Calculated properties

r²SCAN predicts that BaSnMoO6 (P-1) (no spin) has a theoretical Eg^dir of 2.03 eV.
r²SCAN predicts that Ta2Zn4N (P3m1, no. 156) has a total magnetic moment per atom of 0.0 μB per atom.
r²SCAN predicts that lithium aluminum hydride (LiAlH4) (Pbcn, no. 60) has a G-modulus of 44 GPa and a Young's modulus (Y) of 102 GPa.
r²SCAN gives HfTa2Sn3 (C2/m, no. 12) an atomic volume of 21 A^3/atom.